Calculated properties

SrGe2O5 (100) (C2/c, No. 15), O termination above O and SrGe2O; r²SCAN; surface energy per unit area: 0.46 J/m2
Li2Pt(IO3)6 (P3, No. 143), Zn-for-Li substitution, site at 0 0 0, multiplicity 1, Wyckoff letter a; r2SCAN with HSE06 band edges; N_unpaired (q = +1): 0.00; N_unpaired (q = 0): 1; N_unpaired (q = -1): 0.00
CuAlP2Se6 (R3, No. 146), H interstitial; r2SCAN+rVV10 with HSE06 band edges; charge-state transition level (+/−) referenced to the VBM: 1.19 eV; charge-state transition level (+/−) under the CBM: 1.08 eV
Fe0.25Co0.75B (Pnma, No. 62), random solid solution; r²SCAN; mean first-shell distance R for Co–B pairs: 2.11 angstrom; mean first-shell distance R for Fe–B pairs: 2.13 angstrom
Ca3Al2O6 (I4/mmm, No. 139), Cl-for-O substitution, Wyck. 4e, frac. coords [0, 0, 0.3]; r2SCAN with HSE06 band edges; charge-state transition level (+/0) referenced to the VBM: 3.08 eV; charge-state transition level (+/0) under the CBM: 1.13 eV; charge-state transition level (0/−) referenced to the VBM: 3.59 eV; charge-state transition level (0/−) under the CBM: 0.62 eV
Y5Al3C4 (110) (P4/mbm, No. 127), Al termination above C; r²SCAN; E_vac − EF: 3.63 eV
CuAu-ordered Ga2AsP, Ga monovacancy, at the chemical potential limit most favorable to the defect; r2SCAN with HSE06 band edges; formation energy at the VBM for charge state +1: 2.35 eV; formation energy at the VBM for charge state 0: 3.34 eV; formation energy at the VBM for charge state -2: 4.26 eV; formation energy at the VBM for charge state -3: 5.41 eV
MgHg2CdSe4 (110) (I-42m, No. 121), Hg2Se2 termination above MgCdSe2, from the bulk band edges; r2SCAN+rVV10; VBM depth below vacuum: 6.07 eV
Zn3SeS2 (Cc, No. 9), Se interstitial; r2SCAN with HSE06 band edges; N_unpaired (q = +2): 0.00; N_unpaired (q = +1): 1; N_unpaired (q = 0): 0.00; N_unpaired (q = -2): 0.00
Fe2Ga3 (10-10) (P-3m1, No. 164), FeGa termination above FeGa; r²SCAN; E_vac − EF: 4.14 eV
BaLaAuTe3 (001) (Cmcm, No. 63), half a layer of BaAuTe termination above Te, from the bulk band edges; HSE06; VBM depth below vacuum: 4.90 eV
Y2S3 (001) (Pnma, No. 62), Y termination above S; r²SCAN; vertical relaxation of surface yttrium (negative towards the centre of the slab): -0.67 angstrom
EuCuAs (10-11) (P63/mmc, No. 194), half a layer of Eu termination above Cu; r²SCAN; vertical relaxation of surface europium (negative towards the centre of the slab): -0.29 angstrom
NaCl-type BaO, Na-for-Ba substitution; r2SCAN with HSE06 band edges; ZPL position for electron capture by a center of charge 0: 2.95 eV
RbReH2Cl8 (P-1, No. 2); r2SCAN+rVV10; monolayer electron affinity: 6.53 eV; net magnetisation M of the isolated layer: 2 μB per formula unit; vertical distance between the top and bottom atoms of a layer: 3.56 angstrom; interlayer distance in the bulk crystal: 5.78 angstrom; shortest interlayer contact distance d_min: 3.14 angstrom
orthorhombic SrZrO3 (Pnma, No. 62), Sr interstitial, at the chemical potential limit most favorable to the defect; r2SCAN with HSE06 band edges (remark: further charges may be stable); formation energy at the VBM for charge state +2: -3.72 eV
Bi6ZnO7(PO4)2 (C2), Al on Zn's site; HSE06 (remark: further charges may be stable); charge-state transition level (+/−) referenced to the VBM: 3.92 eV; charge-state transition level (+/−) under the CBM: 0.14 eV
EuZnGe (P63/mmc), neutral Ge vacancy, Ge-rich; r²SCAN; energy of formation: 2.62 eV
MgSe2O5 (Pbcn); r²SCAN; formation energy: -1.42 eV atom⁻¹
PtN2S2 (C2/m, No. 12), C-for-N substitution; r2SCAN+rVV10 with HSE06 band edges; 0–0 transition energy for hole capture starting from charge state -1: 1.95 eV; lattice relaxation energy for hole capture by the -1 charge state: 0.27 eV; PL peak position for radiative hole capture by the -1 charge state: 1.68 eV; PL FWHM (300 K, hole capture, initial charge -1): 0.30 eV
BeAl2SiN4 (I-42m, No. 121), Mg-for-Al substitution; r2SCAN with HSE06 band edges (remark: further charges may be stable); emission bandwidth at room temperature for electron capture by a center of charge 0: 0.60 eV
Na3Bi (P-3c1, No. 165), Bi monovacancy, at the chemical potential limit most favorable to the defect; r2SCAN+rVV10 with HSE06 band edges (remark: further charges may be stable); defect formation energy at mid-gap: -0.19 eV
C16H14N4O6 (P21/c, No. 14), F-for-O substitution, Wyck. 4e, frac. coords [0.17, 0.14, 0.02]; r2SCAN+rVV10 with HSE06 band edges; charge-state transition level (+/−) referenced to the VBM: 1.50 eV; charge-state transition level (+/−) under the CBM: 1.12 eV
m-HfO2, S-for-O substitution next to the H interstitial; HSE06 (remark: S_O–H_i(+7) is lower with its parts further apart; S_O–H_i(+7) may not be converged; S_O(+8) may not be converged; a level of S_O–H_i may be missing); pair binding energy (positive if bound) for Fermi level at the host's own trapped hole's level: -1.57 eV